Calculated properties

reaction Mo(N(CH3)2)4* → Mo(CH3NCH2)(N(CH3)2)3* + H* on Mo(110) precovered with 3.4 C2H5 per nm², in-plane cell area 1.75 nm² by harmonic transition-state theory on RPBE//rev-vdW-DF2 (remark: may be too fast, as any rise to the separated fragments isn't counted; the reactant is unbound in this method, so this means little) => 200 °C forward rate constant, log10(k/s⁻¹) 8.8, 300 °C forward rate constant, log10(k/s⁻¹) 9.5, 400 °C forward rate constant, log10(k/s⁻¹) 10.0
reaction Rh(C2H4)2(Cp)* → Rh(cyclo[CCHCHCHCH])(C2H4)2* + H* on Rh(211) precovered with 15.7 H per nm², in-plane cell area 1.78 nm² by harmonic transition-state theory on r²SCAN+rVV10//rev-vdW-DF2 (remark: the same calculation in rev-vdW-DF2 missed its lab check on clean surfaces' barriers; the slab's lower magnetic state isn't used; may be too fast, as any rise to the separated fragments isn't counted) => 200 °C forward rate constant, log10(k/s⁻¹) 10.0, 300 °C forward rate constant, log10(k/s⁻¹) 10.5, 400 °C forward rate constant, log10(k/s⁻¹) 10.9
NCCN(a) → CCN(a) + N(a) on the Ru(0001) facet by harmonic transition-state theory on RPBE//rev-vdW-DF2 => 200 °C forward rate constant, log10(k/s⁻¹) 8.0, 300 °C forward rate constant, log10(k/s⁻¹) 8.9, 400 °C forward rate constant, log10(k/s⁻¹) 9.5, common logarithm of the rate constant of the back reaction in s⁻¹ per site, at 300 °C and unit coverages -3.0
reaction Al(CH3)3* → Al(CH3)2* + CH3* on Al/Sc-terminated Al3Sc(111) precovered with 8.6 Cl per nm², in-plane cell area 1.16 nm² by harmonic transition-state theory on rev-vdW-DF2 (remark: this method missed its lab check on clean surfaces' barriers; may be too fast, as any rise to the separated fragments isn't counted) => 200 °C forward rate constant, log10(k/s⁻¹) -1.3, 300 °C forward rate constant, log10(k/s⁻¹) 0.8, 400 °C forward rate constant, log10(k/s⁻¹) 2.2, log10(reaction probability per collision from the gas) at 300 °C, site blocking by the layer ignored -12.1